Calculated properties

formula & system & functional & remark & result \\
\hline
Al(Me-amd)I2* → AlI2* + Me-amd* on Al/Ni-terminated NiAl(110) & Me-amd: N,N'-dimethylacetamidinate & rev-vdW-DF2 & - & Al-N bond length in the transition state (breaking bond) 2.70 Å; abs(ν_imag) at the TS, rigid slab 90 1/cm; transition-state net Bader charge of the adsorbate -0.47 e; zero-point energy contribution to the forward activation barrier -0.03 eV \\
a-InGaZnO4 cooled at a rate of 270 × 10¹² K/s & O atom (bonded to 2 Ga and 1 Zn; 3.25 Å from the defect) at interstitial H (charge -1; as a hydroxyl; nearest metals Zn at 2.4 Å, Ga at 2.4 Å, Ga at 2.5 Å, In at 2.7 Å and Zn at 2.7 Å) & r2SCAN & not checked against measurements; a learned potential made the glass; the structure isn't a minimum in HSE06; it may ionize in a larger cell; metals trap two of the electrons, and in HSE06 such forms are almost never as stable as charge +1; without the cell's charged background, about 0.2 eV higher per unit of positive charge; with the core hole its sign may differ & initial-state chemical shift of the O 1s binding energy from its mean in the defect-free film 0.23 eV; initial-state O 1s core-level binding energy shift relative to the same atom in the defect-free structure 0.02 eV \\
normal spinel magnesium aluminium oxide & interstitial chromium atom & DD-RSH-CAM & a lower state may be missing; less sure for a partly filled d or f shell; the host's gap may be too wide; this method missed its lab check & ε(2+/3+) − Ev 4.89 eV; Ec − ε(2+/3+) 4.35 eV; ε(+/2+) − Ev 6.81 eV; Ec − ε(+/2+) 2.42 eV; ε(3−/−) − Ev 8.84 eV; Ec − ε(3−/−) 0.40 eV \\
the reaction CH3NH* → CH2NH* + H* on Al/Rh-terminated RhAl(110) & - & harmonic transition-state theory on r²SCAN+rVV10//rev-vdW-DF2 & the same calculation in rev-vdW-DF2 missed its lab check on barriers & log10 kf(200 °C) in s⁻¹ 5.9; log10 kf(300 °C) in s⁻¹ 7.1; log10 kf(400 °C) in s⁻¹ 7.9; log10 of the reverse rate coefficient in s⁻¹ per surface site at 300 °C, for unit coverages of the reacting species 7.3 \\
hydroxylated monoclinic HfO2(-111) with 2.3 terminal and 2.3 bridging OH/nm² & reaction O-MoO2Cl* + H2O → O-MoO2(OH)* + HCl (co-reactant's ligand exchange; following O-H* + MoO2Cl2 → O-MoO2Cl* + HCl; the grafted Mo is bonded to two O of the surface), 1.31 nm² cell & ωB97M-V//r²SCAN+rVV10 & r2SCAN+rVV10 missed its lab check on barriers; a higher saddle may lie on the way; the barrier may be largely the molecule's release from another site & activation energy with respect to the adsorbed reactant 1.81 eV; transition-state energy relative to the separated reactants 0.39 eV; Ea,rev (from adsorbed products) 0.41 eV \\
one Sc atom on defect-free freestanding single-layer 1T-PtSe2 & at the transition state for passing through & r²SCAN+rVV10 & - & vertical distance from the sheet midplane 1.33 Å; Bader charge on the Sc atom 1.67 e; minimum Sc–Se separation 2.52 Å; minimum Sc–Pt separation 2.55 Å; sheet distortion energy (E_dist) 3.09 eV \\
Ce-doped monoclinic HfO2 (P21/c) with 6.25% of cation sites substituted & clamped to the polar phase's (001) plane at -2% biaxial strain, in its own lowest orientation, one quasi-random Hf30Ce2O64 cell & r²SCAN+rVV10 & not checked against measurements & shortest edge length of the pseudo-cubic unit cell 4.945 Å; intermediate axis length of the pseudocubic unit cell 5.147 Å; largest pseudocubic lattice parameter 5.359 Å \\
decomposition of adsorbed Rh(CH2CHCH)(CO)2 to adsorbed Rh(CO)2 and adsorbed CH2CHCH on the Rh(111) surface & - & harmonic transition-state theory on r²SCAN+rVV10//rev-vdW-DF2 & the same calculation in rev-vdW-DF2 missed its lab check on barriers; DFT didn't follow the whole path; the slab's lower magnetic state isn't used & log10 kf(200 °C) in s⁻¹ 6.9; log10 kf(300 °C) in s⁻¹ 8.0; log10 kf(400 °C) in s⁻¹ 8.8; log10 of the reverse rate coefficient in s⁻¹ per surface site at 300 °C, for unit coverages of the reacting species 8.1 \\
amorphous SiO2 surface with 4.1 OH nm⁻² & etch step (*O)3Si(OH) + COF2(g) → (*O)3SiF + COF(OH)(g) (COF2 replacing OH), at a site where one Si atom starts bonded to O at 1.59, O at 1.61, O at 1.64, O at 1.65 Å, 1.45 nm² cell & r²SCAN+rVV10 & one patch of a glass that a learned potential made; one site of one small amorphous model; the surface is metastable, as it has a lower form & new silicon–fluorine bond length in the product 1.58 Å \\
amorphous indium zinc oxide (In:Zn = 1:2) with self-trapped holes forming a peroxide defect of charge +2 & on atoms within a few Å of an O site at the top of the valence band, originally bonded to Zn at 1.89 Å, Zn at 2.00 Å, In at 2.17 Å, In at 2.51 Å, Fermi level at the conduction band minimum, against the perfect film & HSE06 & a learned potential made the glass; not checked against measurements, and a related check on crystals missed; one site in one model; includes a lasting rearrangement of the glass & E_form, charge state +2 2.80 eV \\
cubic aluminium antimonide & antimony-site carbon, charge -1, no free-carrier scattering & PBEsol (partly with r²SCAN force constants) + T-matrix and Boltzmann transport & the same calculation in r2SCAN missed its lab check on dopants that give free carriers; the defect's scattering is probably a little low & defect concentration nd that lowers κL by 10% at 300 K 6.8e+18 per cm³; defect concentration nd that lowers κL by 50% at 300 K 1.1e+20 per cm³ \\
wurtzite AlN containing 33.3 at.% indium relative to total cations & (0001) film at -1% biaxial strain, one quasi-random Al32In16N48 cell, single domain & PBEsol & not checked against measurements & e33 1.14 C/m²; e31 -0.67 C/m²; e15 -0.46 C/m²; e31,f -1.02 C/m² \\